Simulation summary

At the LDA level, Cs2NaBiCl6 (Fm-3m) shows a TDDFT absorption depth at 30.4 nm of 101.6 nm, a TDDFT absorption depth at 58.4 nm of 16.2 nm, a TDDFT reflectance at 30.4 nm of 0.24 %, a TDDFT reflectance at 58.4 nm of 5.5 % and a ratio of the absorption depth at 30.4 nm to that at 58.4 nm of 6.3.